Compound, Case, Theory, Result
Al(C2H5)3Br adsorbed on Al-terminated γ-TiAl(110), -, rev-vdW-DF2, shortest bond from adsorbate Br to surface Al 2.53 Å; shortest bond from adsorbate C to surface Al 2.53 Å; Al-Br bond length within the adsorbate 2.57 Å; longest Al-C bond length within the adsorbate 2.03 Å; longest C-C bond length within the adsorbate 1.54 Å
isolated system of one neutral titanium atom and one neutral hafnium atom, lowest-lying electronic state obtained, scalar-relativistic r²SCAN, highest occupied orbital energy (1.3 Å apart) -3.42 eV; highest occupied orbital energy (1.4 Å apart) -3.17 eV; highest occupied orbital energy (1.5 Å apart) -2.80 eV; highest occupied orbital energy (1.6 Å apart) -2.63 eV; highest occupied orbital energy (1.8 Å apart) -3.22 eV; highest occupied orbital energy (2 Å apart) -2.96 eV